{"compound": "wurtzite GaN", "space_group": "P63mc", "system": "vacancy of N next to interstitial H, charge +1, spin 1/2, about Cs symmetry, nucleus: Ga with 3 N at 1.91 to 1.95 Å, with the most spin, mean of 2 alike", "method": "r2SCAN on HSE06 geometries", "remark": "this charge is never the stable one", "C_Q(⁶⁹Ga) [MHz]": 49.8, "Voronoi spin population of the atom [electrons]": 0.216}
{"compound": "InGaZnO4", "space_group": "P2/m", "system": "Hf on In's site next to a vacancy of Zn, Ga and Zn ordered in rows, charge 0, spin 1/2, on the In site with 6 O at a mean 2.19 Å, about C1 symmetry, nucleus: Ga with 4 O at 1.84 to 1.88 Å, 2.42 Å from the atom with the most spin", "method": "PBEsol on HSE06 geometries", "remark": "this charge is never the stable one; the sign means little, as η is near 1", "C_Q(⁶⁹Ga) [MHz]": 12.7}
{"compound": "monoclinic gallium oxide", "system": "defect pair of oxygen-site nitrogen and a gallium-site vacancy, charge -1, spin 1/2, on the Ga site with 4 O at a mean 1.84 Å and the O site with 3 Ga at a mean 1.87 Å, about C1 symmetry, nucleus: Ga with 5 O at 1.89 to 2.05 Å, 3.69 Å from the atom with the most spin", "method": "HSE06", "remark": "this charge is never the stable one", "C_Q(⁶⁹Ga) [MHz]": 22.9, "asymmetry parameter of the electric-field-gradient (EFG) tensor": 0.80, "Voronoi spin population of the atom [electrons]": 0.006, "s-orbital spin population in the atom's PAW sphere [electrons]": 0.001, "p-orbital spin population in the atom's PAW sphere [electrons]": 0.002, "d-orbital spin population in the atom's PAW sphere [electrons]": 0.001}